| Compound | Symmetry | Theory | Result |
|---|---|---|---|
| GaRu3V2 | P4/mmm, no. 123 | r2SCAN | unscreened Drude plasma energy 4.00 eV; minimum unscreened plasma energy over polarizations 1.37 eV; lowest bulk plasmon energy 15.21 eV; solar absorptivity of the opaque material 40 %; fraction of daylight transmitted by a 10-nm-thick film 8 %; hyperbolic bandwidth 0.27 eV |
| Co3Ta | I4/mmm, no. 139 | r2SCAN | unscreened Drude plasma energy 3.36 eV; minimum unscreened plasma energy over polarizations 3.17 eV; lowest bulk plasmon energy 17.01 eV; solar absorptivity of the opaque material 41 %; fraction of daylight transmitted by a 10-nm-thick film 12 %; hyperbolic bandwidth 0.00 eV |
| ScU2B6C3 | P6/mmm, no. 191 | r2SCAN | unscreened Drude plasma energy 2.20 eV; minimum unscreened plasma energy over polarizations 1.86 eV; solar absorptivity of the opaque material 48 %; fraction of daylight transmitted by a 10-nm-thick film 29 %; average imaginary part of the interband relative permittivity (800–2500 nm) 33 |
| Ca2Rh3PtSn4 | P-4m2 | r2SCAN | unscreened Drude plasma energy 3.86 eV; minimum unscreened plasma energy over polarizations 3.04 eV; lowest bulk plasmon energy 12.39 eV; −Re(ε)/Im(ε) at a wavelength of 633 nm 0.63; solar absorptivity of the opaque material 37 %; fraction of daylight transmitted by a 10-nm-thick film 40 % |